PBEsol at r2SCAN's lattice gives the N_O–V_O center in sinoite (Si2N2O) (charge +1, Cs symmetry, local vibrational mode: the 2nd highest of 2, in a phonon gap) (remark: its lab check passed, but had no case like this; the structure may be metastable in r2SCAN; may lie within the host's longitudinal optical band) a harmonic vibrational wavenumber of 789 cm⁻¹.

r2SCAN+rVV10 predicts that the band of the antisymmetric deformation of CH3 bonded to Si (6 modes per cell) at the reacting site after the step O-H* + SiMe3(NMe2) → O-SiMe3* + HNMe2 on 4H-SiC(0001):OH (1 OH per top Si) (in-plane cell area of 1.0 nm²) (remark: an idealized termination; the product may have lower forms) has an intensity-weighted mean harmonic frequency of 1459 cm⁻¹ and a harmonic vibrational frequency upon H-to-D isotopic substitution of 1053 cm⁻¹.

r2SCAN+rVV10 gives the band of the antisymmetric N-H stretch of weakly hydrogen-bonded NH2 bonded to Si (one mode per cell) at the reacting site after the step N-H* + SiMe3Cl → N-SiMe2Cl* + CH4 on β-Si3N4(0001) with 6.0 NH2/nm² and 6.0 NH/nm² (in-plane cell area of 1.5 nm²) (remark: such values missed their lab check in r2SCAN+rVV10; the product may have lower forms) an ω_harm of 3584 cm⁻¹ and a harmonic vibrational frequency upon H-to-D isotopic substitution of 2641 cm⁻¹.

r2SCAN predicts that B on Si's site next to a vacancy of O in α-quartz SiO2 [P3221] (charge +1, C1 symmetry, local vibrational mode: the highest of 4, mainly a stretch of O-B) (remark: its lab check passed, but had no case like this) has a harmonic vibrational wavenumber of 1380 cm⁻¹, a harmonic local-mode frequency with boron-10 substituted for the defect's boron-11 atom of 1415 cm⁻¹ and a harmonic vibrational frequency with ¹⁸O substituted for ¹⁶O at an O site 1.36 Å from the defect B atom of 1355 cm⁻¹.

r2SCAN+rVV10 gives the band of the wag of BH2 bonded to two Si (one mode per cell) at the reacting site after the step B2H6(g) → BH3* + BH3(g) (at the two atoms of one dimer (bare Si and bare Si)) on Si(001)-2×1 with adsorbed H on all spectator sites (in-plane cell area of 2.4 nm²) (remark: the product may have lower forms) an ω_harm of 763 cm⁻¹.

HSE06 at r2SCAN's lattice gives In on Ga's site next to interstitial H in wurtzite GaN [P63mc] (charge -1, Cs symmetry, local vibrational mode: the 3rd highest of 3) a harmonic vibrational frequency (72-site supercell, single k-point) of 1201 cm⁻¹.

PBEsol at r2SCAN's lattice predicts that the V_O–H_i center in cubic Cu2O [Pn-3m] (charge +1, D2d but nearly Td symmetry, local vibrational mode: the highest of 2, 2-fold degenerate) (remark: the H fills the vacancy) has a harmonic vibrational frequency (72-site supercell, single k-point) of 1280 cm⁻¹.

r2SCAN gives interstitial O next to interstitial O in α-Al2O3 [R-3c] (charge 0, C2 symmetry, local vibrational mode: the 4th highest of 4 found about its light atoms, mostly of atoms other than the defect's O and O) (remark: its lab check passed, but had no case like this; the structure may be metastable in r2SCAN; may lie within the host's longitudinal optical band) a harmonic vibrational wavenumber of 916 cm⁻¹ and a harmonic mode frequency ω (¹⁸O/¹⁸O defect instead of ¹⁶O/¹⁶O) of 914 cm⁻¹.

ωB97X-D3(BJ) predicts that gaseous SnHF (name: fluorohydridotin) has a harmonic wave number ν̃ of vibration 1 of 3 in order of increasing energy of 588 cm⁻¹, a harmonic wave number ν̃ of vibration 2 of 3 in order of increasing energy of 632 cm⁻¹ and a harmonic wave number ν̃ of vibration 3 of 3 in order of increasing energy of 1753 cm⁻¹.

ωB97X-D3(BJ) gives gaseous ClO2 (name: chlorine dioxide) a harmonic wave number ν̃ of vibration 1 of 3 in order of increasing energy of 484 cm⁻¹, a harmonic wave number ν̃ of vibration 2 of 3 in order of increasing energy of 1055 cm⁻¹ and a harmonic wave number ν̃ of vibration 3 of 3 in order of increasing energy of 1211 cm⁻¹.

ωB97X-D3(BJ) predicts that gaseous BFBr (name: bromofluoroboron) has a harmonic wave number ν̃ of vibration 1 of 3 in order of increasing energy of 320 cm⁻¹, a harmonic wave number ν̃ of vibration 2 of 3 in order of increasing energy of 687 cm⁻¹ and a harmonic wave number ν̃ of vibration 3 of 3 in order of increasing energy of 1337 cm⁻¹.

r2SCAN predicts that the C_O–Zn_Ga center in beta-Ga2O3 [C2/m] (charge +3, at a 4-fold site of Ga and a 3-fold site of O, C1 symmetry, local vibrational mode: the highest of 3, mainly a stretch of O-C) (remark: its lab check passed, but had no case like this) has a harmonic vibrational wavenumber of 1497 cm⁻¹, a harmonic frequency with ¹³C substituted for ¹²C at the defect C atom of 1454 cm⁻¹ and a harmonic vibrational frequency with ¹⁸O substituted for ¹⁶O at an O site 1.27 Å from the defect C atom of 1481 cm⁻¹.

ωB97X-D3(BJ) predicts that gaseous GaOF⁺ (doublet, cation of: fluorooxogallium) has a harmonic wave number ν̃ of vibration 1 of 4 in order of increasing energy of 168 cm⁻¹, a harmonic wave number ν̃ of vibration 2 of 4 in order of increasing energy of 173 cm⁻¹, a harmonic wave number ν̃ of vibration 3 of 4 in order of increasing energy of 703 cm⁻¹ and a harmonic wave number ν̃ of vibration 4 of 4 in order of increasing energy of 892 cm⁻¹.

ωB97X-D3(BJ) predicts that gaseous BiF3⁺ (doublet, cation of: bismuth trifluoride) has a harmonic wave number ν̃ of vibration 1 of 6 in order of increasing energy of 126 cm⁻¹, a harmonic wave number ν̃ of vibration 2 of 6 in order of increasing energy of 130 cm⁻¹, a harmonic wave number ν̃ of vibration 3 of 6 in order of increasing energy of 139 cm⁻¹, a harmonic wave number ν̃ of vibration 4 of 6 in order of increasing energy of 587 cm⁻¹, a harmonic wave number ν̃ of vibration 5 of 6 in order of increasing energy of 588 cm⁻¹ and a harmonic wave number ν̃ of vibration 6 of 6 in order of increasing energy of 603 cm⁻¹.

PBEsol predicts that the band of the rock of CH3 bonded to Si (mixed with the antisymmetric Si-C stretch of CH3 bonded to Si; the 2nd highest in wavenumber of 3 such; 2 modes per cell) at the reacting site after the step SiMe3(NMe2) → SiMe3* + NMe2* on clean (-111) facet of m-HfO2 (in-plane cell area of 1.3 nm²) (remark: such values missed their lab check in r2SCAN+rVV10; the product may have lower forms) has an intensity-weighted mean harmonic frequency of 731 cm⁻¹.

ωB97X-D3(BJ) gives gaseous ZrClBr2 (name: dibromochlorozirconium) a harmonic wave number ν̃ of vibration 1 of 6 in order of increasing energy of 50 cm⁻¹, a harmonic wave number ν̃ of vibration 2 of 6 in order of increasing energy of 60 cm⁻¹, a harmonic wave number ν̃ of vibration 3 of 6 in order of increasing energy of 76 cm⁻¹, a harmonic wave number ν̃ of vibration 4 of 6 in order of increasing energy of 257 cm⁻¹, a harmonic wave number ν̃ of vibration 5 of 6 in order of increasing energy of 335 cm⁻¹ and a harmonic wave number ν̃ of vibration 6 of 6 in order of increasing energy of 421 cm⁻¹.

RPBE at r2SCAN's lattice gives the C_O–C_O center in bixbyite In2O3 [Ia-3] (charge +2, C2 symmetry, local vibrational mode: the only one, mainly a stretch of C-C) (remark: its lab check passed, but had no case like this) a harmonic vibrational wavenumber of 1809 cm⁻¹.

rev-vdW-DF2 gives the band of the N-C stretch of CH3 bonded to N (mixed with the C-C stretch of CH3 bonded to C; the 2nd highest in wavenumber of 3 such; one mode per cell) at the reacting site after the step N-H* + Hf(NEtMe)4 → N-Hf(NEtMe)3* + HNEtMe on (10-10) surface of AlN with one NH2 group bonded to each outermost aluminum and one hydrogen atom to each outermost nitrogen (in-plane cell area of 0.9 nm²) (remark: the product may have lower forms) an ω_harm of 1024 cm⁻¹.

ωB97X-D3(BJ) predicts that gaseous SnCl3⁻ (singlet, anion of: tin trichloride) has a harmonic wave number ν̃ of vibration 1 of 6 in order of increasing energy of 98 cm⁻¹, a harmonic wave number ν̃ of vibration 2 of 6 in order of increasing energy of 100 cm⁻¹, a harmonic wave number ν̃ of vibration 3 of 6 in order of increasing energy of 125 cm⁻¹, a harmonic wave number ν̃ of vibration 4 of 6 in order of increasing energy of 282 cm⁻¹, a harmonic wave number ν̃ of vibration 5 of 6 in order of increasing energy of 283 cm⁻¹ and a harmonic wave number ν̃ of vibration 6 of 6 in order of increasing energy of 313 cm⁻¹.

PBEsol gives the band of the Si-Cl stretch of Cl bonded to Si (mixed with the motion of the slab's own bonds; 4 modes per cell) on Cl-terminated Si0.5Ge0.5(100)-(2×1) (one Cl per dimer atom) (in-plane cell area of 1.2 nm²) (remark: one random arrangement of the alloy) an intensity-weighted mean harmonic frequency of 557 cm⁻¹.

PBEsol gives the band of the umbrella of CH3 bonded to C (one mode per cell) at the reacting site before the step Et* + H* → C2H6 (earlier: C2H6 dissociates at a bond to H) on pristine Ru(0001) (in-plane cell area of 1.0 nm²) (remark: such values missed their lab check in r2SCAN+rVV10) an ω_harm of 1317 cm⁻¹.

r2SCAN+rVV10 predicts that the band of the in-plane vibration of H bonded to three Cu (the higher in wavenumber of 2 such; one mode per cell) at the reacting site after the step aniline → NHPh* + H* (aniline dissociates at a bond to H) on pristine Cu(111) (in-plane cell area of 0.9 nm²) (remark: such values missed their lab check in r2SCAN+rVV10; the product may have lower forms) has an ω_harm of 836 cm⁻¹ and a harmonic vibrational frequency upon H-to-D isotopic substitution of 591 cm⁻¹.

ωB97X-D3(BJ) gives gaseous Si(O)HBr (name: bromohydridooxosilicon) a harmonic wave number ν̃ of vibration 1 of 6 in order of increasing energy of 252 cm⁻¹, a harmonic wave number ν̃ of vibration 2 of 6 in order of increasing energy of 466 cm⁻¹, a harmonic wave number ν̃ of vibration 3 of 6 in order of increasing energy of 545 cm⁻¹, a harmonic wave number ν̃ of vibration 4 of 6 in order of increasing energy of 845 cm⁻¹, a harmonic wave number ν̃ of vibration 5 of 6 in order of increasing energy of 1278 cm⁻¹ and a harmonic wave number ν̃ of vibration 6 of 6 in order of increasing energy of 2307 cm⁻¹.

ωB97X-D3(BJ) predicts that gaseous XeF2 (name: xenon difluoride) has a harmonic wave number ν̃ of vibration 1 of 4 in order of increasing energy of 217 cm⁻¹, a harmonic wave number ν̃ of vibration 2 of 4 in order of increasing energy of 220 cm⁻¹, a harmonic wave number ν̃ of vibration 3 of 4 in order of increasing energy of 548 cm⁻¹ and a harmonic wave number ν̃ of vibration 4 of 4 in order of increasing energy of 574 cm⁻¹.

ωB97X-D3(BJ) predicts that gaseous TeI2 (name: tellurium diiodide) has a harmonic wave number ν̃ of vibration 1 of 3 in order of increasing energy of 66 cm⁻¹, a harmonic wave number ν̃ of vibration 2 of 3 in order of increasing energy of 232 cm⁻¹ and a harmonic wave number ν̃ of vibration 3 of 3 in order of increasing energy of 235 cm⁻¹.

PBEsol gives the band of the rock of CH3 bonded to N (the 3rd highest in wavenumber of 3 such; 6 modes per cell) at the reacting site after the step O-H* + Hf(NMe2)4 → O-Hf(NMe2)3* + HNMe2 on (2×1)-reconstructed Ge(100) surface with each dimer capped by one OH and one H and all OH on the same side of the row (in-plane cell area of 1.3 nm²) (remark: the product may have lower forms) an intensity-weighted mean harmonic frequency of 1037 cm⁻¹.